Calculated properties

GGA-PBE run on PbSiGe2 (space group R3m) finished: C33 = 91.31 GPa, C44 = 26.21 GPa